{"formula": "CdSiBr6", "sg": "R-3", "xc": "optB88-vdW", "calculated Eg [eV]": 1.00}
{"formula": "PtRh3 intermetallic", "sg": "Cmmm", "xc": "HISS", "calculated Eg [eV]": 0.00}
{"formula": "cesium lutetium selenide (CsLuSe2)", "sg": "P63/mmc", "case": "using the CsLuS2 cell parameters", "xc": "B3PW91", "calculated Eg [eV]": 2.80}
{"formula": "hafnium indium tin nitride (Hf4InSnN2)", "sg": "P-6m2", "xc": "HSEsol", "calculated Eg [eV]": 0.00}
{"formula": "In2GaAlP4", "sg": "Cm", "case": "-1.2% biaxial strain in the (100) plane", "xc": "GW (G₀W₀@HSE06)", "calculated Eg [eV]": 1.99, "experimental value": "unstrained Al0.25Ga0.25In0.5P (alloy, F-43m): band gap 2.25 eV (disordered alloy, at direct-indirect crossover composition)"}
{"formula": "yttrium scandium indium nitride (YScIn2N4)", "sg": "P4mm", "xc": "rSCAN", "calculated Eg [eV]": 1.02}
{"formula": "CoPtCu10 intermetallic", "sg": "C2/m", "case": "at 3 GPa", "xc": "LDA", "calculated Eg [eV]": 0.00}
{"formula": "CrSi2", "sg": "P4/mmm", "xc": "HSE06", "remark": "not the ground state", "calculated Eg [eV]": 0.00, "experimental value": "CrSi2 (C40, P6222): band gap 0.35 eV (thermal gap, resistivity and Hall effect)"}
{"formula": "Zr2SSeTe2", "sg": "P3m1", "case": "+1.6% strain applied along the [11-20] axis", "xc": "HSE06+D3(BJ)", "calculated Eg [eV]": 0.00}
{"formula": "YAlO3", "sg": "P3m1", "case": "-2% biaxial strain in the (0001) plane", "xc": "WC", "calculated Eg [eV]": 2.90}
{"formula": "Sr4OSe3", "sg": "P4/mmm", "xc": "r²SCAN+D3(BJ)", "calculated Eg [eV]": 2.12}
{"formula": "CaCuTeF", "sg": "P4/nmm", "case": "biaxially strained by -1.5% in the (001) plane", "xc": "LDA", "calculated Eg [eV]": 1.49}
{"formula": "magnesium zinc cadmium selenide (Mg2ZnCdSe4)", "sg": "Cm", "xc": "HISS", "calculated Eg [eV]": 3.01}
{"formula": "Ge7SSe5Te", "sg": "R3m", "xc": "HISS", "calculated Eg [eV]": 0.65}
{"formula": "tungsten titanium carbide (W3TiC4)", "sg": "Pmm2", "xc": "LAK", "calculated Eg [eV]": 0.00}
{"formula": "tetragonal KN3", "case": "-3% strain applied along the [100] axis", "xc": "DD-r²SCANH", "calculated Eg [eV]": 7.65}
{"formula": "RhPt3Zn4 intermetallic", "sg": "P4/mmm", "case": "[100], [001] shear strain component = +3%", "xc": "HSE06", "calculated Eg [eV]": 0.00}
{"formula": "zirconium gallium antimonide (Zr6GaSb)", "sg": "Pm-3", "case": "using the Ta6GaSb cell parameters", "xc": "mBEEF", "calculated Eg [eV]": 0.00}
{"formula": "magnesium lanthanum copper phosphide (MgLaCuP2)", "sg": "P3m1", "case": "using the MgYCuP2 cell parameters", "xc": "HSEsol", "calculated Eg [eV]": 0.83}
{"formula": "InAl2NAs2", "sg": "P3m1", "case": "biaxially strained by -1.5% in the (0001) plane", "xc": "SCAN0", "calculated Eg [eV]": 0.90}
{"formula": "rubidium barium arsenide (RbBaAs)", "sg": "P63/mmc", "case": "using the KBaAs cell parameters", "xc": "r2SCAN", "calculated Eg [eV]": 0.97}
{"formula": "BCT-ZnO", "case": "uniaxial ε_[001] = +2.4%, ε⊥ = 0", "xc": "HSE06", "calculated Eg [eV]": 2.34, "experimental value": "unstrained ZnO (phase not stated): band gap 3.37 eV (intrinsic ZnO)"}
{"formula": "Zr2TaNbO8F2", "sg": "P2", "xc": "HSE06", "calculated Eg [eV]": 4.83}
{"formula": "HgMg3Se3Te", "sg": "P3m1", "xc": "HSE06", "calculated Eg [eV]": 1.30}